Calculated properties

DFT-HSE06 run on AlNiS₂ [#122] finished: density of states within about 0.4 eV of the Fermi energy = 0.001 states/eV per atom, largest local spin magnetic moment μ_spin = 0.946 μB
DFT-PBEsol run on Mn5Fe2Ni3 [P4/mmm] finished: lowest Γ-point phonon frequency excluding acoustic modes (imaginary reported as negative) = 93.19 cm⁻¹
DFT-PBEsol run on Co4Ni3 [P63/m], neutral Ni-on-Co antisite (next to 7 Co and 5 Ni), 28-atom cell, Ni-rich finished: energy of formation = 0.02 eV
PET-MAD-S 1.6 (machine-learned potential) run on BaAgSeF [P4/nmm] finished: E_form = -2.31 eV per atom
DFT (LDA) run on ZnNi₂Sc [#123] finished: density of states within about 0.4 eV of the Fermi energy = 0.456 states/eV per atom
DFT-r2SCAN run on (110) Zn₈Pd surface [#139], slab thickness = 11.5 Å finished: surface energy γ = 1.19 J/m2
HISS+SOC run on (010) Al₂InSb₃ surface [#9], slab thickness = 20.0 Å finished: ionization potential = 5.14 eV
DFT-PBEsol run on TaTi2SiC4 [P3m1] finished: density of states within about 0.2 eV of the Fermi energy = 0.288 states/eV per atom, shear modulus (VRH average) = 60.65 GPa, E_Hill = 164.5 GPa, elastic constant C11 = 299.1 GPa, elastic constant C12 = 131.9 GPa, elastic constant C13 = 140.3 GPa